DFT results

Co10 Ni1 Rh5 (space group Pm) by r²SCAN+rVV10 => D(E) averaged from about 0.4 eV below to about 0.4 eV above E_F 0.799 states/eV per atom, spin polarization P close to the Fermi level -52.28 %, largest single-site spin moment (m_max) 2.067 μB
Cr1 O6 S1 (space group I4/mmm), external pressure of 7.5 GPa by DFT (r2SCAN) => D(E) averaged from about 0.4 eV below to about 0.4 eV above E_F 0.482 states/eV per atom
TiHf2NbO8 (space group P2), +0.75% uniaxial strain along [010] by vdW-DF-cx (remark: doubtful: the average over energy may be far from the value at the Fermi level itself, and can even change the other way) => D(E) averaged from about 0.4 eV below to about 0.4 eV above E_F 0.330 states/eV per atom, spin polarization P close to the Fermi level 50.75 %
Au1 Cu1 Sn2 (space group P3m1), uniaxial strain ∥ [0001]: +2% by DFT-LDA => D(E) averaged from about 0.4 eV below to about 0.4 eV above E_F 0.324 states/eV per atom, stress along the uniaxial loading direction (positive for tension) 2.956 GPa
Mo1 Sn1 Te4 (space group P2_1/m), external pressure of 4 GPa by r²SCAN+rVV10 => D(E) averaged from about 0.4 eV below to about 0.4 eV above E_F 0.398 states/eV per atom
Nb2 S5 Se2 Te1 W2 (space group Pm), shear strain of +2.25% between the [010] and [100] directions by PBE+D3(BJ) => D(E) averaged from about 0.4 eV below to about 0.4 eV above E_F 0.340 states/eV per atom, energy difference ΔE with respect to the unstrained lattice 2.066 meV atom⁻¹, shear stress σ_s 1.467 GPa
Li4 Sr1 (space group P6_3/mmc) by DFT (PBEsol) => D(E) averaged from about 0.4 eV below to about 0.4 eV above E_F 0.640 states/eV per atom
Co6 Ga2 Mn3 Si1 (space group I4/mmm), under biaxial strain of -0.5% in the (001) plane by DFT (PBEsol) => D(E) averaged from about 0.4 eV below to about 0.4 eV above E_F 0.493 states/eV per atom, spin polarization P close to the Fermi level 67.51 %, largest single-site spin moment (m_max) 2.795 μB, energy difference ΔE with respect to the unstrained lattice 0.473 meV atom⁻¹, average in-plane stress (tensile positive) -1.289 GPa
O4 Ru1 Ti1 (space group P-42_1m) by DFT (PBEsol) => D(E) averaged from about 0.4 eV below to about 0.4 eV above E_F 0.492 states/eV per atom
Co4 Ge7 Hf4 (space group I4/mmm), under biaxial strain of -0.5% in the (001) plane by DFT (PBE) (remark: doubtful: the average over energy may be far from the value at the Fermi level itself, and can even change the other way) => D(E) averaged from about 0.4 eV below to about 0.4 eV above E_F 0.557 states/eV per atom
Ti3Nb3Al2C4 (space group P-3m1), +3% biaxial strain in the (0001) plane by DFT (r2SCAN) => D(E) averaged from about 0.4 eV below to about 0.4 eV above E_F 0.303 states/eV per atom
Mo1 Nb1 Se8 W2 (space group Pmm2), ε = -3.6% along [001], all other strain components zero by DFT-LDA (remark: doubtful: the average over energy may be far from the value at the Fermi level itself, and can even change the other way) => D(E) averaged from about 0.4 eV below to about 0.4 eV above E_F 0.286 states/eV per atom
Nb3 Te8 W1 (space group Imm2) by rev-vdW-DF2 (remark: doubtful) => D(E) averaged from about 0.4 eV below to about 0.4 eV above E_F 0.654 states/eV per atom
Co6 Fe5 Ni1 Pt2 (space group P4mm), uniaxial strain ∥ [110]: -1.5% by DFT (PBEsol) => D(E) averaged from about 0.4 eV below to about 0.4 eV above E_F 0.900 states/eV per atom, spin polarization P close to the Fermi level -49.19 %, largest single-site spin moment (m_max) 2.729 μB, energy difference ΔE with respect to the unstrained lattice 1.860 meV atom⁻¹, stress along the uniaxial loading direction (positive for tension) -3.235 GPa
Pb2Si4C5Ge (space group P3m1) by rev-vdW-DF2 => D(E) averaged from about 0.4 eV below to about 0.4 eV above E_F 0.145 states/eV per atom
Ga2 Se3 Te1 Tl2 (space group P3m1) by MS2 => D(E) averaged from about 0.4 eV below to about 0.4 eV above E_F 0.087 states/eV per atom
Mn2IrPd (space group C2/m), +1% biaxial strain in the (001) plane by DFT (PBE) => D(E) averaged from about 0.4 eV below to about 0.4 eV above E_F 0.957 states/eV per atom, largest single-site spin moment (m_max) 3.190 μB
Al2 La3 O9 Ti1 (space group P4/mmm) by DFT (PBEsol) => D(E) averaged from about 0.4 eV below to about 0.4 eV above E_F 0.195 states/eV per atom, spin polarization P close to the Fermi level 28.99 %, largest single-site spin moment (m_max) 0.506 μB
tricobalt tetrasulfide (space group Fd-3m), under biaxial strain of +2.25% in the (001) plane by DFT (PBEsol) => D(E) averaged from about 0.4 eV below to about 0.4 eV above E_F 0.618 states/eV per atom, energy difference ΔE with respect to the unstrained lattice 9.059 meV atom⁻¹, average in-plane stress (tensile positive) 4.580 GPa
Al2 C4 Ta5 Ti1 (space group P3m1), uniaxial strain ∥ [11-20]: -1.6% by DFT (PBEsol) => D(E) averaged from about 0.4 eV below to about 0.4 eV above E_F 0.273 states/eV per atom
Nb4S3Se5 (space group P3m1), +1.5% biaxial strain in the (0001) plane by PBE+D3(BJ) (remark: doubtful: the average over energy may be far from the value at the Fermi level itself, and can even change the other way) => D(E) averaged from about 0.4 eV below to about 0.4 eV above E_F 0.721 states/eV per atom
Pt4 Si4 Ti1 Zr3 (space group Pm), under biaxial strain of +2% in the (001) plane by DFT (r2SCAN) (remark: doubtful: the average over energy may be far from the value at the Fermi level itself, and can even change the other way) => D(E) averaged from about 0.4 eV below to about 0.4 eV above E_F 0.314 states/eV per atom
Al5 Rh2 (space group P6_3/mmc) by DFT (PBEsol) => D(E) averaged from about 0.4 eV below to about 0.4 eV above E_F 0.173 states/eV per atom
HfZrNb2O8 (space group P2/m) by DFT (PBE) (remark: doubtful) => D(E) averaged from about 0.4 eV below to about 0.4 eV above E_F 0.638 states/eV per atom
Ga2 In1 Mn3 Ni6 (space group P-3m1), under biaxial strain of +1.2% in the (0001) plane by DFT (PBEsol) => D(E) averaged from about 0.4 eV below to about 0.4 eV above E_F 0.695 states/eV per atom, spin polarization P close to the Fermi level -28.11 %, largest single-site spin moment (m_max) 3.463 μB
WMoB4 (space group P-6m2) by DFT (PBEsol) => D(E) averaged from about 0.4 eV below to about 0.4 eV above E_F 0.264 states/eV per atom
GeBiSbTe4 (space group C2/m) by DFT (r2SCAN) (remark: doubtful: the average over energy may be far from the value at the Fermi level itself, and can even change the other way) => D(E) averaged from about 0.4 eV below to about 0.4 eV above E_F 0.411 states/eV per atom
N3 Ti1 Zr2 (space group P2_1/m), under biaxial strain of +2% in the (010) plane by DFT (PBEsol) => D(E) averaged from about 0.4 eV below to about 0.4 eV above E_F 0.372 states/eV per atom, energy difference ΔE with respect to the unstrained lattice 13.64 meV atom⁻¹, average in-plane stress (tensile positive) 9.634 GPa
Re1 Se4 W1 (space group Pm) by optB88-vdW => D(E) averaged from about 0.4 eV below to about 0.4 eV above E_F 0.354 states/eV per atom
As1 Cr2 (space group P4/nmm) by DFT (PBE) => D(E) averaged from about 0.4 eV below to about 0.4 eV above E_F 0.905 states/eV per atom, largest single-site spin moment (m_max) 1.329 μB [expt.: ordered moment = 0.4 μB (Cu2Sb type, for Cr, M(I) site)]
Ge1 Hf1 Si1 Ti1 (space group Pmma) by DFT (PBE) => D(E) averaged from about 0.4 eV below to about 0.4 eV above E_F 0.578 states/eV per atom, isotropic shear modulus μ (Hill approximation) 36.14 GPa, isotropic Young's modulus in the Voigt–Reuss–Hill (VRH) scheme 98.17 GPa, VRH Poisson's ratio 0.358, polycrystalline longitudinal sound velocity 4.526 km s⁻¹, S-wave velocity of the polycrystalline material 2.126 km s⁻¹
SnSi5C3Ge3 (space group P3m1) by GFN1-xTB (tight binding) => D(E) averaged from about 0.4 eV below to about 0.4 eV above E_F 0.098 states/eV per atom